RPA@PBEsol//r2SCAN+rVV10 predicts that acetylacetone (enol) adsorbed on hydroxylated monoclinic HfO2(-111), with 2.3 terminal OH, 2.3 bridging OH and 2.3 H2O per nm² (coverage 0.76 per nm², intact) (remark: not checked against measurements; at best metastable, as a reacted form is lower in r2SCAN+rVV10) has an electronic adsorption energy ΔE_ads, exothermic negative of -1.04 eV. r2SCAN predicts that an O atom (bonded to 1 In and 2 Ga; 3.69 Å from the defect) at interstitial H (charge -1; as a hydroxyl; nearest metals Ga at 2.4 Å, In at 2.6 Å, Zn at 2.9 Å, Ga at 3.1 Å and Ga at 3.3 Å) in amorphous In-Ga-Zn-O (In:Ga:Zn = 1:1:2) (remark: such values missed their lab check; a learned potential made the glass; metals trap two of the electrons, and in HSE06 such forms are almost never as stable as charge +1; includes a lasting rearrangement of the glass) has a C_Q (e²qQ/h) of ¹⁷O of 5.98 MHz and a quadrupole asymmetry parameter η of 0.41.